Simulation summary

Compound & Symmetry & System & Method & Lowest zone-centre optic mode frequency (negative when imaginary) [cm^-1] \\
\hline
monoclinic TiNiSi & C2/m, #12 & - & SevenNet-0 (machine-learned potential) & 89.05 \\
tetragonal WZnAl2 & I-4m2, #119 & (001) biaxial strain, ε = +1% & PET-OMat-S (machine-learned potential) & 132.0 \\
tetragonal VMnGa & I4mm, #107 & - & PET-OMat-S (machine-learned potential) & 182.0 \\
rhombohedral Ga2TeSe & R3m, #160 & - & rev-vdW-DF2 & 50.02 \\
TlAsS2 & R3m & - & LC-ωPBE+SOC & -178.0 \\
Ca2CdIBr5 & Cm & +2.4% uniaxial strain along [010] & r2SCAN+D3(BJ) & 31.76 \\
rock-salt TiC & Fm-3m & +2% uniaxial strain along [111], other dimensions held & HISS & 499.9 \\
tetragonal TmBi2S4Br & P4/mmm, #123 & - & DFT-PBEsol & -30.37 \\